{"formula": "ZnAl2TaS6", "sg": "No. 109", "xc": "r²SCAN+rVV10", "V/N [Å³/atom]": 19}